Computed values

N_O-H complex near the a-SiO2/a-InGaZnO4 interface, 6.5 Å into the amorphous InGaZnO4 from interface 1; HISS (remark: one site in one model; a metastable level in HSE06; the passivant doesn't stay bonded at the defect; includes a wider rearrangement of the stack; an unsure charge correction; the same calculation in HSE06 missed its lab check); thermodynamic charge-state transition energy (+2/+1) measured from the valence band top of amorphous InGaZnO4 2.53 eV
C on O's site with added H near the interface of amorphous Al2O3 on amorphous InGaZnO4, 0.1 Å into the amorphous InGaZnO4 from interface 2; TASK (remark: one site in one model; a metastable level in HSE06; the glass itself may hold the carrier; the defect moves or rebonds away from this site; includes a wider rearrangement of the stack; an unsure charge correction; its depth differs with its charge; the same calculation in HSE06 missed its lab check); thermodynamic charge-state transition energy (+4/+3) measured from the valence band top of amorphous InGaZnO4 0.11 eV
interstitial O atom in the vicinity of the a-HfO2/a-InGaZnO4 interface, 3.8 Å into the amorphous HfO2 from interface 1, bonded to 3 Hf at charge +2, bonded to 1 Ga + 2 Hf + 1 In at charge -2; HSE06 (remark: one site in one model; one charge is only metastable; the defect moves or rebonds away from this site; this method missed its lab check); thermodynamic charge-state transition energy (0/-1) measured from the valence band top of amorphous InGaZnO4 2.95 eV; EC − Et (0/-1, a-InGaZnO4) -0.33 eV; thermodynamic charge-state transition energy (0/-1) measured from the valence band top of amorphous HfO2 2.64 eV; EC − Et (0/-1, a-HfO2) 2.91 eV